First-principles data

the gas-phase reaction RuO3 → RuO + O2 | r2SCAN+rVV10//PBE0-D3(BJ) (remark: the same calculation in ωB97M-V missed its lab check on main-group barriers; the saddle lies below the separated products; the products need a change of spin) | single-step activation enthalpy at 298 K 313.3 kJ/mol
wurtzite AlN (P63mc), P on N's site, charge +1, 1 unpaired electron, no free-carrier scattering, 1e20 defects/cm³ | HSE06 (partly with r2SCAN force constants) + T-matrix and Boltzmann transport (remark: the same calculation in r2SCAN missed its lab check on dopants that give free carriers; leaves out scattering by the defect's spin or reorientation) | avg. phonon-defect scattering rate (ΔM only, f = 2 THz) 0.047 ns⁻¹ | avg. phonon-defect scattering rate (ΔM only, f = 3 THz) 0.25 ns⁻¹ | avg. phonon-defect scattering rate (ΔM only, f = 4 THz) 0.90 ns⁻¹ | avg. phonon-defect scattering rate (ΔM only, f = 6 THz) 7.1 ns⁻¹ | avg. phonon-defect scattering rate (ΔM only, f = 8 THz) 20 ns⁻¹ | avg. phonon-defect scattering rate (ΔM only, f = 12 THz) 12 ns⁻¹
the reaction CH3CH2C* → CH3CHC* + H* on Ru(10-15) | rev-vdW-DF2 (remark: this method missed its lab check) | transition-state energy relative to the adsorbed reactant 0.40 eV
Ta(NH2)Cl3(ads) → Ta(NH)Cl3(ads) + H(ads) on ε-TaN(10-11) (N termination) | RPBE//rev-vdW-DF2 (remark: the saddle is mainly another motion than the bond's breaking; further bonds break past the saddle) | transition-state energy relative to the adsorbed reactant 0.97 eV
single gas-phase pair of neutral Na and Pd atoms, most stable electronic state found, E = 0 for the dissociated atoms | scalar-relativistic Hartree-Fock (remark: not checked against measurements) | interaction energy ΔE_int at 0.5 Å 990.2 eV | interaction energy ΔE_int at 0.6 Å 555.1 eV | interaction energy ΔE_int at 0.7 Å 332.8 eV | interaction energy ΔE_int at 0.8 Å 208.2 eV | interaction energy ΔE_int at 0.9 Å 133.1 eV | interaction energy ΔE_int at 1 Å 85.89 eV
gas-phase ion-pair formation e⁻ + Mo(NtBu)2Me2 → Mo(NtBu)2Me⁺ + CH3⁻ + e⁻ | r2SCAN-D4//ωB97X-D3(BJ) (remark: not checked against measurements) | reaction threshold energy from thermochemistry at 0 K 9.35 eV
NMe3 adsorbed on amorphous SiO2 with 4.1 Si-CH3 per nm², molecular adsorption, coverage 0.69 nm⁻² | RPBE-D3//r2SCAN+rVV10 (remark: not checked against measurements; one small patch, and a learned potential made the glass) | ΔE_ads (negative means binding) -0.50 eV
single gas-phase pair of neutral H and Br atoms, most stable electronic state found, E = 0 for the dissociated atoms | scalar-relativistic LDA (remark: not checked against measurements) | interaction energy ΔE_int at 0.6 Å 46.96 eV | interaction energy ΔE_int at 0.7 Å 25.62 eV | interaction energy ΔE_int at 0.8 Å 12.77 eV | interaction energy ΔE_int at 0.9 Å 5.045 eV | interaction energy ΔE_int at 1 Å 0.462 eV | interaction energy ΔE_int at 1.1 Å -2.188 eV
CH3CH2CH3* dissociation to CH3CH2CH2* and H* on C54-phase TiSi2(131) with mixed Si/Ti termination (indexed with a < b < c) | rev-vdW-DF2 (remark: the barrier may be too low, as DFT didn't follow the whole path) | C-H bond length in the transition state (breaking bond) 1.78 angstrom | absolute value of the transition-state imaginary frequency, frozen slab 187 cm⁻¹ | transition-state net Bader charge of the adsorbate -0.68 e | zero-point energy correction to the forward activation energy -0.17 eV
ferroelectric orthorhombic ZrO2, B atom occupying a Zr lattice site (BZr), Δμ_B = 0 eV, Δμ_Zr = 0 eV, relative to the elemental phases | r2SCAN with HSE06 band edges (remark: not checked against measurements) | energy of formation for net charge +3 with the electron chemical potential at the VBM 4.70 eV | energy of formation for net charge +2 with the electron chemical potential at the VBM 5.19 eV | energy of formation for net charge +1 with the electron chemical potential at the VBM 6.02 eV | energy of formation for net charge -1 with the electron chemical potential at the VBM 8.35 eV | formation energy ΔEf with the Fermi level at the center of the bandgap 5.60 eV
gas-phase dissociation ZrCl(OMe)⁻ → ZrCl⁻ + OCH3 | ωB97M-V//ωB97X-D3(BJ) (remark: not checked against measurements) | fragmentation energy at 0 K 5.17 eV
V_O near the a-Al2O3/a-InGa3Zn2O8 interface, 0.4 angstroms inside the Al2O3 (amorphous) from interface 2 | HSE06 (remark: one site in one model; one charge is only metastable; a nearby site is lower; a lower state of another sort isn't counted; includes a wider rearrangement of the stack; a lower structure may be missing; this method missed its lab check) | E(+2/0) − EV, with EV of amorphous InGa3Zn2O8 3.63 eV